clean Pd(111), Hf atom (bonded to 4 N, and to 2 Pd of the surface) of intact adsorbed Hf(NMe2)4, areal coverage of 0.95 per square nanometer
functional: PBEsol ΔSCF on r²SCAN+rVV10 geometries
remark: not checked against measurements; less sure for a transition metal in a compound
ΔBE Hf 4f7/2 + φ (ref. Hf bonded to 4 N in gaseous Hf(NMe2)4, φ of the adsorbate-free surface): 0.38 eV

(10-14)-oriented MnCl2 surface, reaction Mn* + Cl* + HCOOH(g) → Mn(HCOO)* + HCl(g) at a top Mn atom (originally bonded to 5 Cl), 1.58 nm² supercell
functional: ωB97M-V//r²SCAN+rVV10
remark: not checked against measurements
reaction energy for uptake of the ligand: 0.14 eV

B3-type AlN with cation-site occupancies of 4.17% Ga and 4.17% Y, no applied stress, one SQS realization with cell contents Al44Ga2Y2N48
functional: r²SCAN+rVV10
effective coordination number of nitrogen: 3.9
mean N bond length: 1.901 Å

gaseous As(NEt2)2(OH), name: bis(diethylamino)(hydroxy)arsine
functional: binary-encounter-Bethe (BEB) theory on G0W0 levels//ωB97X-D3(BJ)
remark: not checked against measurements
electron-impact total ionization cross section (TICS) at 50 eV: 32.7 Å²
electron-impact total ionization cross section (TICS) at 70 eV: 34.6 Å²
electron-impact total ionization cross section (TICS) at 100 eV: 33.6 Å²
electron-impact total ionization cross section (TICS) at 200 eV: 26.6 Å²
electron-impact total ionization cross section (TICS) at 500 eV: 15.5 Å²
electron-impact total ionization cross section (TICS) at 1000 eV: 9.40 Å²

the aqueous cleavage of the Hf-N bond of HfF3-NHHf(OH)3 (a cluster model of the oxidised surface of a nitride of Hf) by acid hydrolysis with H3O⁺, 3 further explicit waters, etchant at 1 mol/L, hydrolysis
functional: ωB97M-V/SMD//B3LYP-D4
remark: this method missed its lab check; the change with temperature is unreliable; the metal has fewer neighbors than in many solids, so may react far more easily than its film; the metal may hold too few waters; ωB97M-V's barriers on metals are below measured ones; forms with a further bridge, which can be much lower, were left out
Gibbs free energy barrier at 80 °C (largest rise from the reactants or any preceding minimum): 74.3 kJ/mol
log10 k (Eyring, per bond, k in s⁻¹, 80 °C, 1 M etchant): 1.9
Gibbs free energy barrier at 160 °C (largest rise from the reactants or any preceding minimum): 74.4 kJ/mol
log10 k (Eyring, per bond, k in s⁻¹, 160 °C, 1 M etchant): 4.0

hydroxyl-terminated α-Al2O3(0001) (15.3 μ-OH/nm²), band of the C-C stretch of CH bonded to two C (mixed with the Si-C stretch of C bonded to two C and Si; bend of CH bonded to two C; the 3rd highest in wavenumber of 3 such; one mode per cell) at the reacting site after the step O-H* + SiPh(OMe)3 → O-SiPh(OMe)2* + MeOH, 1.4 nm² surface cell
functional: rev-vdW-DF2
remark: not checked against measurements; the product may have lower forms
IR intensity per cell with the field normal to the surface: 6.9 km/mol

As monovacancy near the interface of HfO2-capped, In-terminated InAs(001), site 5.0 Å inside InAs from interface 1, where the upper (001) face of InAs, terminated by cations, meets HfO2, with 4 In nearest neighbours
functional: r2SCAN
remark: one site in one model; one charge is only metastable; the same calculation in HSE06 missed its lab check
thermodynamic charge-state transition energy (-1/-2) from the valence band top of InAs: 0.85 eV

layered Ruddlesden-Popper perovskite Sr5Hf4O13, sp. gr. Cmc21, zero external stress, indexed on the ideal Ruddlesden-Popper cell, b ≥ a
functional: LDA
remark: the same calculation in PBEsol on the r2SCAN+rVV10 structure missed its lab check
a-axis high-frequency permittivity ε∞: 4.34
ε∞ along b: 4.34
optical permittivity ε∞ along c: 4.30

clean Ir(111), F atom (bonded to C; one of 6 alike) of intact adsorbed hexafluorobutadiene, areal coverage of 0.98 per square nanometer
functional: RPBE ΔSCF on r²SCAN+rVV10 geometries
remark: not checked against measurements
ΔEB(F 1s) + Φ(adsorbate-free surface), relative to the average over 6 F bonded to C in gaseous C4F6: -3.64 eV

amorphous InGaZnO4 quenched at 270 K/ps, In atom (bonded to 5 O and 1 H; to 5 O without the defect; 2.10 Å from the defect) at two interstitial H from a split H2 (charge 0; as one H on metal and a hydroxyl; the metals nearest to either H are Zn at 1.7 Å, In at 2.1 Å, Zn at 2.5 Å, Zn at 2.5 Å and In at 2.7 Å)
functional: HSE06 on r²SCAN geometries
remark: such values missed their lab check, which had only other elements; a learned potential made the glass
¹¹⁵In nuclear quadrupole coupling constant (C_Q): 205 MHz

extra strontium atom in organosilicate glass (SiCOH) with one methyl group per three Si, charge state 0, averaged over the lowest-energy site in each cell
functional: PBEsol on r²SCAN geometries
remark: not checked against measurements; the glass is a bond-switching model
heat of solution relative to bulk Sr: -0.33 eV
solution energy relative to an isolated Sr atom: -2.15 eV

O monovacancy near the interface of Al2O3-capped, As-terminated GaAs(001), 2.2 Å into the amorphous Al2O3 from interface 1, the upper As-terminated (001) face of GaAs against Al2O3, at a site bonded to 4 Al, Fermi level at the VBM of GaAs, against O2 molecules
functional: HISS
remark: one site in one model; includes a wider rearrangement of the stack; not checked against measurements
ΔEf, charge state +1: 5.90 eV

bare MgO(100), C atom (bonded to O and Mo; one of 5 alike) of intact adsorbed Mo(CO)6, coverage 0.71 per nm²
functional: HSE06 ΔSCF on r²SCAN+rVV10 geometries
remark: its lab check passed, but had no case like this; a bond of the surface opens; less sure, as electrons probably drifted into a level that the hole pulls down
C 1s binding energy (referenced to the vacuum level of the adsorbate-free surface, calibrated to one measured line): 291.45 eV

4H-silicon carbide, C_i-C_i pair, net magnetization 0 μB (q = +2), 1 μB (q = +1)
functional: HISS
offset ΔQ of the potential energy curve minima for charge states +2 and +1: 0.83 amu^½ Å
largest atomic displacement between the +2 and +1 charge states: 0.11 Å

clean monoclinic HfO2(001) substrate after TaCl5 adsorption, undissociated, 0.95 molecules/nm²
functional: r²SCAN+rVV10
remark: the surface is metastable, as it has a lower form; at best metastable, as a reacted form is lower in r2SCAN+rVV10
deformation energy of the substrate: 1.53 eV
adsorbate preparation energy: 1.25 eV
ΔE_int of the deformed adsorbate and slab: -6.32 eV
adsorption energy contribution from nonlocal vdW correlation: -0.77 eV
ΔZPE of adsorption: 0.03 eV
highest adsorbate harmonic frequency: 397 cm-1

non-crystalline Ga2O3, Ga atom (bonded to 4 O and 1 H; to 4 O without the defect; 1.83 Å from the defect) at interstitial H (charge -1; as H on metal; nearest metals Ga at 1.6 Å, Ga at 1.8 Å, Ga at 3.3 Å, Ga at 3.3 Å and Ga at 3.4 Å)
functional: HSE06 on r²SCAN geometries
remark: such values missed their lab check; a learned potential made the glass; usually not the lowest form at this charge
nuclear quadrupole coupling constant C_Q of ⁷¹Ga: -19.1 MHz

aluminum nitride (AlN), Sc_Al-O_N pair, charge -1, atom: Al with 1 O at 1.77 Å and 3 N at 1.87 to 1.91 Å, 1.8 Å from the defect
functional: HSE06 ΔSCF on r²SCAN geometries
remark: such values missed their lab check, which had only other elements
Al 2p core-level binding energy shift from the defect-free crystal: -0.21 eV

glassy Na2Si2O5, reaction Si-O + HF → Si-F + H-O of one molecule with one Si-O bond, for one representative 1.67 Å Si–O bond, attacked Si coordinated by 4 O, leaving O by 2 Si, Si–O–Si angle 128°
functional: PBE0-D3(BJ) on r²SCAN+rVV10 geometries
remark: a learned potential made the glass; the highest of 2 saddles
calculated Eg(Γ) at the transition state: 5.73 eV

palladium silicide (Pd2Si) [P-62m], migration of the He interstitial, fastest in-plane direction within (001), 1 bar He, dilute limit, no compound formation
functional: RPBE + harmonic transition-state theory on rescaled r²SCAN geometries and vibrations
remark: not checked against measurements
base-10 logarithm of the permeability in atoms per meter per second at 100 °C: -38.5
base-10 logarithm of the permeability in atoms per meter per second at 400 °C: -14.2
base-10 logarithm of the permeability in atoms per meter per second at 800 °C: -3.0

hexagonal La2O3 [P-3m1], Ti on La's site, charge +2, spin 1/2, about Cs symmetry, nucleus: O with 4 La at 2.37 to 2.44 Å, 2.96 Å from the atom with the most spin, mean of 2 alike
functional: PBEsol on HSE06 geometries
isotropic ¹⁷O HFCC: -2.20 MHz
uniaxial hyperfine constant b of the oxygen-17 nucleus (A∥ = a + 2b): -7.15 MHz
CQ(¹⁷O): -1.01 MHz
site spin magnetisation (Voronoi-cell integration): 0.045 electrons

Ti(OiPr)4 adsorbed on fluorinated rutile SnO2(110), with 4.7 terminal F and 4.7 bridging F per nm², undissociated, 0.58 molecules/nm²
functional: RPBE-D3//r²SCAN+rVV10
remark: not checked against measurements; the gap nearly closes, so it's sensitive to the cell and method; depends on the slab's thickness
adsorption energy, negative when adsorption is favourable: -1.29 eV

the aqueous cleavage of the Si-O bond of Si(OH)3-OSi(OH)3 (a cluster model of SiO2) by H3PO4, 3 further explicit waters, etchant at 1 mol/L, associative path
functional: r²SCAN-D4/SMD//B3LYP-D4
remark: this method missed its lab check
G_rel of the reactant complex (RC) at 25 °C, with the infinitely separated reactants set to zero: -9.5 kJ/mol

clean Si(001)-2×1, reaction SiH2Br2(g) → SiH2Br* + Br* (dissociative adsorption; the two halves go to the two atoms of one dimer) at whichever two nearby dimer atoms give the lowest path (bare Si and bare Si), 2.36 nm² cell
functional: HSE06-D3(BJ)//r²SCAN+rVV10
remark: r2SCAN+rVV10 missed its lab check on barriers
Ea from the adsorbed state: 0.13 eV
max(Ej − Ei) over all states i and later states j of the reaction path: 0.13 eV

cubic boron nitride, B_N, charge +1, spin 1/2, about Cs symmetry, nucleus: N with 4 B at 1.54 to 1.59 Å, 2.39 Å from the atom with the most spin
functional: DD-PBE0 on HSE06 geometries
remark: the ground state is unsure
isotropic hyperfine parameter A_iso of ¹⁴N: 8.20 MHz
dipolar hyperfine coupling T of ¹⁴N (A∥ = A_iso + 2T): 3.09 MHz
e²Qq/h (¹⁴N): 0.73 MHz
site spin magnetisation (Voronoi-cell integration): 0.046 electrons

amorphous In-Ga-Zn oxide (In:Ga:Zn = 2:1:3), Zn atom (bonded to 4 O; 3.90 Å from the defect) at interstitial H (charge -1; as H on metal; nearest metals Ga at 1.6 Å, In at 1.9 Å, Zn at 2.7 Å, Zn at 3.0 Å and Ga at 3.2 Å)
functional: r2SCAN
remark: such values missed their lab check; a learned potential made the glass; usually not the lowest form at this charge
QCC C_Q for Zn-67: -19.9 MHz
electric-field-gradient (EFG) asymmetry η: 0.21

clean Ru(0001), surface Ru atom (bonded to H and 9 Ru; level with the adsorbate-free surface's top heavy atom) beside intact adsorbed Ti(OiPr)4, areal coverage of 0.63 per square nanometer
functional: r²SCAN on r²SCAN+rVV10 geometries
atoms-in-molecules (AIM) charge on Ru in the ground state: -0.04 e
final-state partial charge on Ru from Bader analysis, including the charge of the core hole: -0.31 e

uncovered (100) face of Si0.5Ge0.5, reconstructed into asymmetric dimers with primitive (2×2) periodicity, C atom (bonded to 3 H and N; one of 2 alike) of intact adsorbed SiMe3(NMe2), areal coverage of 0.82 per square nanometer
functional: r²SCAN ΔSCF on r²SCAN+rVV10 geometries
remark: its lab check passed, but had no case like this; one random arrangement of the alloy
C 1s binding energy (referenced to the vacuum level of the adsorbate-free surface, calibrated to one measured line): 291.05 eV

Re at the coincidence interface between Cu(111) and bcc Ta(110), A = 0.78 nm² per solute, coincidence lattice of 14:10 surface meshes, azimuthal rotation 10.2°, Ta strained by 3.1% and -2.7%
functional: PBEsol
remark: not checked against measurements; an idealized interface, with no sites tried inside the Ta
segregation energy at the most stable site, relative to a substitutional site in bulk Cu (negative = favorable segregation): -1.39 eV

amorphous multicomponent oxide with In, Ga and Zn cations in a mole ratio of 3:2:1, O atom (bonded to 1 In, 1 Ga and 1 Zn; 2.62 Å from the defect) at interstitial H (charge -1; as H on metal; nearest metals In at 1.8 Å, Ga at 2.5 Å, Zn at 2.7 Å, In at 3.0 Å and Ga at 3.1 Å)
functional: LAK on r²SCAN geometries
remark: such values missed their lab check; a learned potential made the glass; usually not the lowest form at this charge
¹⁷O quadrupole coupling C_Q (eQV_zz/h): 4.87 MHz

zirconium carbide (ZrC) [Fm-3m], oxygen trapped by the carbon vacancy
functional: PBEsol on rescaled r²SCAN geometries
remark: not checked against measurements
log₁₀(N_vac/N_host) for a trapped O fraction of 0.5 at T = 100 °C: -59.2
log₁₀(N_vac/N_host) for a trapped O fraction of 0.5 at T = 400 °C: -32.3
log₁₀(N_vac/N_host) for a trapped O fraction of 0.5 at T = 800 °C: -19.8

V_Si near the interface of SiO2 on strain-relaxed Si0.5Ge0.5(001), 4.9 Å deep on the Si0.5Ge0.5 side of interface 2, 2 Ge + 2 Si nearest neighbours, EF = E_VBM(Si0.5Ge0.5), referenced to elemental Si
functional: HSE06
remark: one site in one model; not converged with the cell's size; not checked against measurements
ΔEf, charge state +1: 3.07 eV

2H-molybdenum diselenide, Ba_Mo
functional: DD-RSH-CAM
nearest-neighbour Ba–Se distance, charge state +1: 2.81 Å
Ba off-site displacement, q = +1: 0.69 Å
nearest-neighbour Ba–Se distance, charge state 0: 2.83 Å
Ba off-site displacement, q = 0: 0.53 Å
nearest-neighbour Ba–Se distance, charge state -1: 2.85 Å
Ba off-site displacement, q = -1: 0.33 Å